Computed values

Nb(CH3)3Cl2* + H* → Nb(CH3)3Cl* + HCl* on NbSi2(10-12) (Si termination, precovered with 9.8 H per nm²) (in-plane cell area 1.53 nm²) was studied in rev-vdW-DF2 (remark: the layer rearranges into a higher form than its reference, and a lower one may exist; the barrier may be too low, as DFT didn't follow the whole path; DFT didn't follow the whole path), where its Nb-Cl distance in the transition state (breaking bond) equals 2.77 Å, its Cl-H distance in the transition state (forming bond) equals 1.40 Å, its magnitude of the transition state's imaginary frequency (rigid slab) equals 21 cm-1, its net Bader charge on the adsorbate in the transition state equals -0.78 e and its zero-point correction to the forward barrier equals -0.04 eV.